| Compound | Symmetry | Case | Functional | Remark | Result |
|---|---|---|---|---|---|
| AlGaN2 | P4/nmm | - | hybrid DFT (HSE06) | - | calculated widest band gap in the vicinity of the Fermi level 3.464 eV; calculated occupied-unoccupied gap 3.464 eV |
| GaMg2PN4 | Pmn2_1 | As_N (site 3 of 3), 1 of 16 replaced | DD-PBE0 | - | calculated widest band gap in the vicinity of the Fermi level 3.910 eV; calculated occupied-unoccupied gap 3.910 eV |
| Al2Ga4InAs7 | R3m | Sn_Al (site 2 of 2), 1 of 8 replaced | hybrid DFT (HSE06) | doubtful | calculated widest band gap in the vicinity of the Fermi level 0.531 eV |
| titanite-type CaGe2O5 | C2/c | As_Ge (6-fold site), 1 of 8 replaced | DFT (r2SCAN) | - | calculated widest band gap in the vicinity of the Fermi level 2.392 eV; calculated occupied-unoccupied gap 0.000 eV |
| Ga2SiSe | I-42d | S_Se, 1 of 16 replaced | DFT-LDA | - | calculated widest band gap in the vicinity of the Fermi level 0.808 eV; calculated occupied-unoccupied gap 0.808 eV |
| BaPo | Fm-3m | - | hybrid DFT (HSE06) | - | calculated widest band gap in the vicinity of the Fermi level 2.083 eV; calculated occupied-unoccupied gap 2.083 eV |
| ZnRbP | P-6m2 | Te_P, 1 of 12 replaced | hybrid DFT (HSE06) | - | calculated widest band gap in the vicinity of the Fermi level 1.420 eV; calculated occupied-unoccupied gap 0.000 eV |
| SrCF | C2/m | - | hybrid DFT (HSE06) | - | calculated widest band gap in the vicinity of the Fermi level 5.016 eV; calculated occupied-unoccupied gap 5.016 eV |